DFT results

crystal  space group  method  result
Pd5AlSe  P4/mmm, No. 123  DFT-r2SCAN  interband part of Im ε(ω) at a photon energy of 0.5 eV 51; interband part of Im ε(ω) at a photon energy of 0.75 eV 35; interband part of Im ε(ω) at a photon energy of 1 eV 44; interband part of Im ε(ω) at a photon energy of 1.25 eV 44; interband part of Im ε(ω) at a photon energy of 1.5 eV 46; interband part of Im ε(ω) at a photon energy of 2 eV 20
BiInS2  P3m1  r2SCAN+rVV10  m_h (∥ ab) 1.0 m0; effective mass of holes in the c direction 0.53 m0